First-principles data

LAK on r2SCAN geometries gives an O atom (bonded to 2 Ga and 1 Zn; 2.92 Å from the defect) at interstitial H (charge +1; as a hydroxyl; nearest metals Ga at 2.4 Å, Ga at 2.4 Å, Ga at 2.5 Å, Ga at 2.9 Å and Zn at 3.1 Å) in amorphous Ga-Zn oxide (Ga:Zn = 5:1) (remark: such values missed their lab check; a learned potential made the glass) a C_Q(¹⁷O) of 5.10 MHz.
LAK on r2SCAN geometries predicts that an O atom (bonded to 1 In and 2 Ga; 3.51 Å from the defect) (the higher in coupling of 2 such) at an O vacancy (charge +2; the missing O was bonded to 2 In and 1 Ga; nearest metals In at 1.6 Å, Ga at 2.6 Å, In at 2.6 Å, Ga at 3.1 Å and Ga at 3.6 Å) in amorphous In-Ga oxide (In:Ga = 1:2) (remark: such values missed their lab check; a learned potential made the glass; includes a lasting rearrangement of the glass) has a C_Q(¹⁷O) of 4.31 MHz.
LAK on r2SCAN geometries predicts that an O atom (bonded to 3 In; to 4 In without the defect; 2.38 Å from the defect) at an O vacancy holding one H (charge +1; as H on metal; the missing O was bonded to 4 In; nearest metals In at 2.0 Å, In at 2.5 Å, In at 2.6 Å, In at 3.4 Å and In at 4.2 Å) in amorphous In-Ga-Zn-O (In:Ga:Zn = 10:1:1) (remark: such values missed their lab check; a learned potential made the glass) has a C_Q(¹⁷O) of 5.92 MHz.
r²SCAN gives an O atom (bonded to 3 In; 3.22 Å from the defect) at an O vacancy holding two H (charge +2; as one H on metal and a hydroxyl; the missing O was bonded to 3 In and 1 Zn; nearest metals Zn at 1.8 Å, In at 2.2 Å, In at 2.3 Å, In at 2.8 Å and In at 3.0 Å) in amorphous In-Zn oxide (In:Zn = 1:1) (remark: such values missed their lab check; a learned potential made the glass) a C_Q(¹⁷O) of 4.32 MHz and an electric field gradient asymmetry parameter of 0.37.
HSE06 on r2SCAN geometries gives an O atom (bonded to 1 Ga and 3 Zn; 3.84 Å from the defect) at interstitial H (charge +1; as a hydroxyl; nearest metals Ga at 2.2 Å, Ga at 2.4 Å, Zn at 2.5 Å, Zn at 2.7 Å and Zn at 2.9 Å) in amorphous Ga-Zn-O with Ga:Zn = 1:2 (remark: such values missed their lab check; a learned potential made the glass) a C_Q(¹⁷O) of -2.33 MHz.
LAK on r2SCAN geometries predicts that an O atom (bonded to 3 Ga at 1.87 to 1.95 Å) in amorphous Ga-Zn-O with Ga:Zn = 2:1 (defect-free, melt-quenched sample 4) (remark: such values missed their lab check; a learned potential made the glass) has a C_Q(¹⁷O) of 6.04 MHz.
r²SCAN predicts that an O atom (bonded to 2 In and 1 Ga; 3.08 Å from the defect) at an O vacancy (charge +2; the missing O was bonded to 1 In and 3 Zn; nearest metals Zn at 1.8 Å, Zn at 2.0 Å, Zn at 2.2 Å, In at 2.4 Å and Ga at 3.5 Å) in amorphous In-Ga-Zn oxide (In:Ga:Zn = 1:1:4) (remark: such values missed their lab check; a learned potential made the glass) has a C_Q(¹⁷O) of 4.21 MHz and an electric field gradient asymmetry parameter of 0.84.
r²SCAN gives an O atom (bonded to 2 Ga and 2 Zn; 2.92 Å from the defect) at interstitial H (charge -1; as H on metal; nearest metals Ga at 1.9 Å, In at 1.9 Å, Ga at 3.0 Å, Ga at 3.2 Å and Ga at 3.3 Å) in amorphous In-Ga-Zn-O (In:Ga:Zn = 2:3:1) (remark: such values missed their lab check; a learned potential made the glass; usually not the lowest form at this charge) a C_Q(¹⁷O) of 3.07 MHz and an electric field gradient asymmetry parameter of 0.34.
LAK on r2SCAN geometries predicts that an O atom (bonded to 4 In; 2.73 Å from the defect) at an O vacancy with one H 2.5 Å away (charge -1; as H on metal; the missing O was bonded to 3 In; the metals nearest to the vacant site are In at 1.6 Å, In at 1.9 Å, In at 2.2 Å, Ga at 3.2 Å and In at 3.5 Å) in amorphous In-Ga oxide (In:Ga = 1:1) (remark: such values missed their lab check; a learned potential made the glass; metals trap two of the electrons, and in HSE06 such forms are almost never as stable as charge +1) has a C_Q(¹⁷O) of -2.68 MHz.
LAK on r2SCAN geometries predicts that an O atom (bonded to 1 Ga and 2 Zn at 1.84 to 1.99 Å) in amorphous Ga-Zn-O with Ga:Zn = 1:1 (defect-free, melt-quenched sample 7) (remark: such values missed their lab check; a learned potential made the glass) has a C_Q(¹⁷O) of 4.20 MHz.
LAK on r2SCAN geometries gives an O atom (bonded to 4 Zn at 1.96 to 2.03 Å) (the highest in coupling of 3 such) in amorphous Ga-Zn-O with Ga:Zn = 1:5 (defect-free, melt-quenched sample 7) (remark: such values missed their lab check; a learned potential made the glass) a C_Q(¹⁷O) of -2.25 MHz.
r²SCAN predicts that an O atom (bonded to 3 In and 1 Zn; to 2 In and 1 Zn without the defect; 3.47 Å from the defect) at an O vacancy (charge 0; the missing O was bonded to 3 In; nearest metals In at 1.5 Å, In at 1.9 Å, In at 2.7 Å, In at 2.8 Å and Zn at 2.9 Å) in amorphous In-Zn oxide (In:Zn = 5:1) (remark: such values missed their lab check; a learned potential made the glass) has a C_Q(¹⁷O) of 2.66 MHz and an electric field gradient asymmetry parameter of 0.27.
LAK on r2SCAN geometries predicts that an O atom (bonded to 4 In at 2.11 to 2.44 Å) in amorphous In-Ga-O with In:Ga = 2:1 (defect-free, melt-quenched sample 8) (remark: such values missed their lab check; a learned potential made the glass) has a C_Q(¹⁷O) of 2.56 MHz.
LAK on r2SCAN geometries predicts that an O atom (bonded to 2 Ga and 1 Zn at 1.84 to 2.04 Å) in amorphous In-Ga-Zn-O (In:Ga:Zn = 1:4:1) (defect-free, melt-quenched sample 6) (remark: such values missed their lab check; a learned potential made the glass) has a C_Q(¹⁷O) of 4.00 MHz.
r²SCAN gives an O atom (bonded to 2 In and 2 Zn; to 1 In and 3 Zn without the defect; 3.07 Å from the defect) at interstitial H (charge -1; as a hydroxyl; nearest metals Zn at 2.5 Å, Zn at 2.7 Å, In at 2.7 Å, In at 3.0 Å and In at 3.0 Å) in amorphous In-Zn-O with In:Zn = 2:1 (remark: such values missed their lab check; a learned potential made the glass; the structure isn't a minimum in HSE06; it may ionize in a larger cell; metals trap two of the electrons, and in HSE06 such forms are almost never as stable as charge +1; includes a lasting rearrangement of the glass) a C_Q(¹⁷O) of -1.98 MHz and an electric field gradient asymmetry parameter of 0.69.
HSE06 on r2SCAN geometries predicts that an O atom (bonded to 2 In, 1 Ga and 1 Zn; 3.18 Å from the defect) at an O vacancy (charge +2; the missing O was bonded to 2 In and 2 Ga; nearest metals In at 2.2 Å, Ga at 2.3 Å, Ga at 2.4 Å, In at 2.7 Å and Ga at 3.3 Å) in InGaZnO₄ in the amorphous state (remark: such values missed their lab check; a learned potential made the glass) has a C_Q(¹⁷O) of 2.30 MHz.
LAK on r2SCAN geometries predicts that an O atom (bonded to 3 In; 3.07 Å from the defect) at an O vacancy holding one H (charge -1; as H on metal; the missing O was bonded to 2 In and 1 Ga; nearest metals In at 2.0 Å, Ga at 2.2 Å, In at 2.3 Å, In at 3.4 Å and Ga at 3.6 Å) in amorphous In-Ga-Zn-O (In:Ga:Zn = 3:1:1) (remark: such values missed their lab check; a learned potential made the glass; metals trap two of the electrons, and in HSE06 such forms are almost never as stable as charge +1) has a C_Q(¹⁷O) of 4.09 MHz.
LAK on r2SCAN geometries gives an O atom (bonded to 1 In, 1 Ga and 1 Zn; 3.94 Å from the defect) at an O vacancy holding one H (charge +1; as H on metal; the missing O was bonded to 3 In; nearest metals In at 2.1 Å, In at 2.3 Å, In at 2.5 Å, Zn at 3.4 Å and In at 3.5 Å) in amorphous In-Ga-Zn-O (In:Ga:Zn = 5:1:6) (remark: such values missed their lab check; a learned potential made the glass) a C_Q(¹⁷O) of 2.57 MHz.
HSE06 on r2SCAN geometries predicts that an O atom (bonded to 1 Ga and 2 Zn; 3.65 Å from the defect) at an O vacancy holding one H (charge -1; as H on metal; the missing O was bonded to 1 Ga and 3 Zn; nearest metals Zn at 1.5 Å, Ga at 1.7 Å, Zn at 2.0 Å, Zn at 2.3 Å and Ga at 3.5 Å) in amorphous In-Ga-Zn oxide (In:Ga:Zn = 1:3:6) (remark: such values missed their lab check; a learned potential made the glass; metals trap two of the electrons, and in HSE06 such forms are almost never as stable as charge +1) has a C_Q(¹⁷O) of 4.40 MHz.
LAK on r2SCAN geometries gives an O atom (bonded to 3 In and 1 Zn; 2.23 Å from the defect) at interstitial H (charge -1; as a hydroxyl; nearest metals Zn at 2.5 Å, Zn at 2.5 Å, In at 2.7 Å, In at 2.9 Å and Zn at 3.0 Å) in amorphous In-Zn oxide (In:Zn = 1:2) (remark: such values missed their lab check; a learned potential made the glass; it may ionize in a larger cell; metals trap two of the electrons, and in HSE06 such forms are almost never as stable as charge +1; includes a lasting rearrangement of the glass) a C_Q(¹⁷O) of 1.77 MHz.
HSE06 on r2SCAN geometries gives an O atom (bonded to 1 In and 2 Ga; 1.73 Å from the defect) at an O vacancy holding one H (charge +1; as H on metal; the missing O was bonded to 1 In and 2 Ga; nearest metals Ga at 1.7 Å, Ga at 2.1 Å, In at 2.5 Å, Ga at 3.0 Å and Zn at 3.6 Å) in amorphous In-Ga-Zn-O (In:Ga:Zn = 3:2:1) (remark: such values missed their lab check; a learned potential made the glass) a C_Q(¹⁷O) of 7.06 MHz.
LAK on r2SCAN geometries gives an O atom (bonded to 3 In; 3.05 Å from the defect) at an O vacancy (charge +2; the missing O was bonded to 4 In; nearest metals In at 2.1 Å, In at 2.1 Å, In at 2.6 Å, In at 3.0 Å and In at 3.5 Å) in In₂O₃ in the amorphous state (remark: such values missed their lab check; a learned potential made the glass) a C_Q(¹⁷O) of 5.40 MHz.
LAK on r2SCAN geometries gives an O atom (bonded to 1 In and 3 Zn; 3.58 Å from the defect) at an O vacancy with one H 3.4 Å away (charge -1; as H on metal; the missing O was bonded to 3 In and 1 Zn; the metals nearest to the vacant site are In at 1.7 Å, Zn at 2.0 Å, Zn at 2.2 Å, Zn at 2.7 Å and Zn at 3.0 Å) in amorphous In-Zn-O with In:Zn = 1:3 (remark: such values missed their lab check; a learned potential made the glass; it may ionize in a larger cell; metals trap two of the electrons, and in HSE06 such forms are almost never as stable as charge +1; the sign means little, as η is near 1) a C_Q(¹⁷O) of -3.89 MHz.
LAK on r2SCAN geometries gives an O atom (bonded to 2 Ga and 1 Zn; 3.01 Å from the defect) at interstitial H (charge -1; as H on metal; nearest metals Zn at 1.6 Å, In at 1.9 Å, Ga at 3.4 Å, Zn at 3.5 Å and Zn at 3.5 Å) in amorphous In-Ga-Zn oxide (In:Ga:Zn = 2:1:2) (remark: such values missed their lab check; a learned potential made the glass; usually not the lowest form at this charge) a C_Q(¹⁷O) of 4.43 MHz.